First-principles data

aqueous-phase breaking of the Ge-H bond of GeF3-H by the F⁻ ion, 3 additional explicit water molecules, 1 M etchant, associative mechanism, second alternative to the lowest pathway found by r2SCAN-D4/SMD//B3LYP-D4 (remark: this method missed its lab check; rough, as a constrained structure stands in for a saddle; ωB97M-V's barriers for Ge and SiGe are far above those from measured etch rates) -> Gibbs energy of activation at 25 °C taken as the largest increase from the reactants or any preceding minimum 73.9 kJ mol⁻¹
amorphous InGaZnO4, O atom (bonded to 1 In and 2 Ga; 3.35 Å from the defect) at interstitial H (charge -1; as a hydroxyl; nearest metals Zn at 2.3 Å, Ga at 2.3 Å, Ga at 2.5 Å, Ga at 2.6 Å and Zn at 2.9 Å) by r²SCAN (remark: such values missed their lab check; a learned potential made the glass; it may ionize in a larger cell; metals trap two of the electrons, and in HSE06 such forms are almost never as stable as charge +1) -> ¹⁷O quadrupole coupling C_Q (eQV_zz/h) 6.15 MHz, asymmetry parameter η of the electric field gradient tensor 0.21
reactant-complex minimum on the gas-phase potential energy surface for the oxidative addition Ru(CH2CHCH2)2 + SiH2Cl2 → RuH(CH2CHCH2)2(SiHCl2), singlet state by r2SCAN-D4//ωB97X-D3(BJ) (remark: not checked against measurements) -> H − H(separated reactants) at 298 K -112.9 kJ mol⁻¹
a-InGaZnO (In:Ga:Zn = 3:1:2), O atom (bonded to 2 In and 1 Ga; 3.79 Å from the defect) at interstitial H (charge +1; as a hydroxyl; nearest metals Ga at 2.7 Å, In at 2.8 Å, In at 2.8 Å, In at 2.8 Å and Zn at 2.9 Å) by r²SCAN (remark: not checked against measurements; a learned potential made the glass; includes a lasting rearrangement of the glass; without the cell's charged background, about 0.2 eV higher per unit of positive charge; with the core hole its sign may differ) -> initial-state chemical shift of the O 1s binding energy from its mean in the defect-free film -0.39 eV, initial-state chemical shift of the O 1s XPS binding energy from the same atom's defect-free value -0.06 eV
IrSi [Pnma], self-supporting film (orientation (101), thickness 0.42 nm), 6 atomic planes, Ir termination top and bottom, bulk-truncated d12(Ir–Si) = 0.21 Å, 300 K, I ∥ [010] by PBEsol on rescaled r2SCAN geometries (remark: not checked against measurements; partly reconstructed from the ideal cut) -> width-normalized ballistic conductance at ΔEF = -0.2 eV 3.46 G₀/nm, width-normalized ballistic conductance at ΔEF = -0.1 eV 3.50 G₀/nm, width-normalized ballistic conductance at ΔEF = +0.1 eV 2.90 G₀/nm, width-normalized ballistic conductance at ΔEF = +0.2 eV 3.19 G₀/nm
GaAs, Na_Ga by DD-RSH-CAM -> closest sodium–arsenic distance, charge state 0 2.72 Å, Na dopant offset from the lattice site at q = 0 1.05 Å, closest sodium–arsenic distance, charge state -1 2.59 Å, Na dopant offset from the lattice site at q = -1 0.66 Å, closest sodium–arsenic distance, charge state -2 2.53 Å, Na dopant offset from the lattice site at q = -2 0.09 Å
conversion of surface-bound cyclo[CCH(O)CH2CH2CCHCHCH] to cyclo[C(O)CCHCHCHCCH2CH2] by O adatoms, with OH* as co-product, on Rh(211) by r2SCAN+rVV10//rev-vdW-DF2 (remark: the same calculation in rev-vdW-DF2 missed its lab check; the slab's lower magnetic state isn't used) -> ETS − EIS, with the reactants adsorbed separately as the initial state 1.19 eV
hydroxylated α-cristobalite SiO2(101) (single silanols, 4.9 OH/nm²), C atom (in C5MoO5; bonded to O and Mo; C-O 1.15 Å, C-Mo 2.04 Å; one of 4 alike) of the adsorbed product of the step Mo(CO)6 → Mo(CO)5* + CO, adsorbate coverage of 0.61 per nm² by PBEsol ΔSCF on r2SCAN+rVV10 geometries (remark: its lab check passed, but had no case like this; the product may have lower forms) -> C 1s XPS binding energy referred to the vacuum level of the surface before adsorption and calibrated to a single measured peak 292.27 eV
gaseous IrI4 by PBE0-D3(BJ) -> energy of the quartet relative to the doublet 28.9 kJ/mol
Mo(110), with half a layer of O in threefold hollows (2×1), surface Mo atom (bonded to O and 10 Mo, and to O of the adsorbate; 1.2 Å below the adsorbate-free surface's top heavy atom; one of 2 alike) beside reacted hexafluoroacetylacetone (enol) (split into C5HF6O2 (on Mo) and H (on O)), coverage 0.89 per nm² by RPBE ΔSCF on r2SCAN+rVV10 geometries (remark: its lab check passed, but had no case like this; other products may be lower) -> Mo 3d5/2 XPS peak position on a Fermi-referenced binding-energy scale calibrated with one measured line 228.09 eV, XPS chemical shift of Mo 3d5/2 from the substrate component 0.19 eV
crystalline ZrF4 [C2/c], etch reaction ZrF4(s) + 4 HBr(g) → ZrBr4(g) + 4 HF(g) by rev-vdW-DF2//r2SCAN+rVV10 (remark: only r2SCAN+rVV10 has a lab check's verdict) -> overall energy of reaction per atom etched 2.74 eV
dissociation of adsorbed Al(CH3)F2 into adsorbed AlF2 and CH3 on the Al-terminated Al3Ti(110) surface by harmonic transition-state theory on optB88-vdW//rev-vdW-DF2 (remark: the same calculation in rev-vdW-DF2 missed its lab check on barriers) -> log10 of the forward rate coefficient in s⁻¹ at 200 °C 6.9, log10 of the forward rate coefficient in s⁻¹ at 300 °C 7.8, log10 of the forward rate coefficient in s⁻¹ at 400 °C 8.5, log₁₀(k_−1/s⁻¹), reverse step, per site with θ = 1 for each reacting adsorbate, T = 300 °C 12.2, log10 of the reactive sticking coefficient at 300 °C 0.0
the reaction Ti(NH)I4* → Ti(HI)NI3* on N/Ti-terminated TiN(100) by r2SCAN+rVV10//rev-vdW-DF2 (remark: this method puts whole depositions too far uphill) -> reaction energy E_rxn, non-interacting separate adsorbates 1.35 eV
Rh on Zr's site in amorphous Zr41Si11N48, mean over sites by RPBE on r2SCAN geometries (remark: not checked against measurements; a learned potential made the glass) -> E_sub (vs. bulk Rh and bulk Zr) 2.60 eV
Cu–Pb pair (neutral atoms, isolated), lowest electronic state found, classical scattering, repulsive part of the potential, Cu projectile on a stationary Pb target, lab-frame energy by scalar-relativistic r2SCAN (remark: not checked against measurements) -> nuclear stopping cross section per target atom at a projectile energy of 131 eV 221 eV Å², nuclear stopping cross section per target atom at a projectile energy of 392 eV 433 eV Å², nuclear stopping cross section per target atom at a projectile energy of 1307 eV 810 eV Å², nuclear stopping cross section per target atom at a projectile energy of 3920 eV 1350 eV Å²
ion-pair process e⁻ + ZnCl2(OH2) → [ZnCl2]⁻ + [H2O]⁺ + e⁻ (gas phase) by r2SCAN-D4//ωB97X-D3(BJ) (remark: not checked against measurements) -> Eth (thermochemical, 0 K) 11.73 eV
pristine GaN(10-10) surface, reaction HfCl4 → HfCl3* + Cl* (dissociative adsorption), surface supercell of 0.99 nm² by transition-state theory on ωB97M-V//r2SCAN+rVV10 (remark: r2SCAN+rVV10 missed its lab check on barriers) -> log10(k/s⁻¹) from the adsorbed state at 100 °C 8.7, log10(k/s⁻¹) from the adsorbed state at 200 °C 9.6, log10(k/s⁻¹) from the adsorbed state at 300 °C 10.2, log10(k/s⁻¹) from the adsorbed state at 400 °C 10.6
gaseous TiS, name: titanium monosulfide by ωB97M-V//ωB97X-D3(BJ) -> 2S+1 (ground state) 3
gas-phase ion-pair dissociation e⁻ + TiBr4 → TiBr3⁺ + Br⁻ + e⁻ by B2GP-PLYP-D3(BJ)//ωB97X-D3(BJ) (remark: not checked against measurements) -> Eth (thermochemical, 0 K) 8.61 eV
monoclinic (P21/c) ZrO2 with Dy on 6.25% of the cation sites and compensating vacancies on 1.56% of the O sites, stress-free, one quasi-random Zr30Dy2O63 cell by r²SCAN (remark: not checked against measurements) -> direction-averaged optical permittivity 4.76
zinc blende BP [F-43m], Si_P, in the q = -1 charge state by HSE06 -> distance between Si and its 4 nearest B neighbours 2.00 Å, longitudinal force constant ΦL(Si–B) for the 4 B atoms nearest to Si 10.5 eV/Å²
gas-phase EI fragmentation pathway CrO2Cl + e⁻ → CrO2 + Cl⁺ + 2e⁻ by B2GP-PLYP-D3(BJ)//ωB97X-D3(BJ) (remark: not checked against measurements; the double hybrid and the other functionals disagree; spin-contaminated) -> Eth (thermochemical, 0 K) 14.96 eV
zinc-blende InP [F-43m], Si on In's site next to a vacancy of In, charge -2, Cs symmetry, local vibrational mode: the 2nd highest of 6 found about its light atoms by RPBE at r2SCAN's lattice (remark: further local modes may be missing) -> harmonic mode frequency ω (64-site supercell, Brillouin zone sampled at one point) 397 cm-1
interstitial H in amorphous In-Ga-Zn oxide (In:Ga:Zn = 4:1:1), 174-atom sample no. 6 by HSE06 (remark: a learned potential made the glass; not checked against measurements; the RPA puts such levels lower in energy) -> (+1/-1) transition level below the conduction band minimum (most stable site for each charge state, hydride only for charge -1) -1.34 eV, energy of the conduction band minimum relative to the (+1/-1) transition level, between each charge state's most favourable site -0.62 eV